compound, space group, case, method, result
MoRhP, Pnma, -, r2SCAN meta-GGA, computed band gap Eg 0.0 eV
Ga3Al2B3P8, P222, "neutral Al-on-B antisite (site 1 of 3), 32-atom cell, from the pure elements", r2SCAN meta-GGA, energy of formation -1.8 eV
Pb3S2Se, Immm, "(001) slab, 12.7 Å slab", DFT-LDA, ionization potential 4.7 eV
Co2Ni8Zn, C2/m, "(001) slab, 10.6 Å slab", r2SCAN meta-GGA, magnetic moment 0.9 μB per atom